## unsupported (011) nanosheet comprising 8 cationic layers of orthorhombic Pca21-Hf0.5Zr0.5O2, polarization along the c axis, alternating Hf/Zr layers, per 37 Å² surface cell: 3 adsorbed H2O per side, 1 H⁺ moved from the positive to the negative side
one-shot HSE06 on r²SCAN+rVV10 orbitals and geometries results
remark: not checked against measurements; sensitive to the arrangement of H; the k-mesh can miss a band edge
electron affinity (EA) based on the bulk conduction band edge, on the face with positive polarisation charge: 1.49 eV
E_ea relative to the bulk conduction-band edge (negatively polarised face): 0.65 eV

## free-standing brookite TiO2(111) slab with 2 cation layers, 9.2 x 5.4 x 5.1 Å reference cell for hkl, uncovered surfaces
one-shot HSE06 on r²SCAN+rVV10 orbitals and geometries results
remark: not checked against measurements; one-shot gaps come out too wide in this compound; the k-mesh can miss a band edge
electron affinity (EA) at the higher-vacuum-level face: 3.76 eV
E_EA on the low-vacuum-level side of the slab: 3.65 eV
theoretical band gap (counting any surface states): 4.7 eV

## unsupported (011) nanosheet comprising 8 cationic layers of orthorhombic Pca21-ZrO2, [001] polar axis, oxygen replaced with nitrogen on the positive face and with fluorine on the negative, 1 per face per 38 Å² cell
HSE06 on r²SCAN+rVV10 geometries results
remark: not checked against measurements; the k-mesh can miss a band edge
electron affinity (EA) based on the bulk conduction band edge, on the face with positive polarisation charge: 1.63 eV
E_ea relative to the bulk conduction-band edge (negatively polarised face): 1.61 eV

## vacuum-separated HfO2 (-101) slab containing 8 cation layers and constructed from the monoclinic structure (space group P21/c), O → 2 F substitution, 1 per 35 Å² on each side
HSE06 on r²SCAN+rVV10 geometries results
remark: not checked against measurements; the k-mesh can miss a band edge
E_ea relative to the bulk conduction-band edge (mean of both sides): 3.87 eV

## a free-standing (100) film of 6 cation layers cut from β (C2/m) Ga2O3, indexed on a 12.2 × 3.0 × 5.8 Å cell, 2×1 cell, with 1 × (O replaced by 2 Cl) on each face per 35 Å² cell
r²SCAN+rVV10 results
remark: not checked against measurements; the k-mesh can miss a band edge
E_ea relative to the bulk conduction-band edge (mean of both sides): 6.25 eV